Calculated properties

Compound  Symmetry  Functional  Result  experiment
C6H6F4N2O3  P21  r²SCAN+rVV10  avg. Bader vol. (C) 6.4 Å³; avg. Bader vol. (H) 4.1 Å³; avg. Bader vol. (O) 16.0 Å³; avg. Bader vol. (N) 13.3 Å³; avg. Bader vol. (F) 15.5 Å³  -
WO$_3$  Pm  HSE06  calculated band gap 4.0 eV  WO3 (phase not stated): band gap = 2.8 eV (orthorhombic)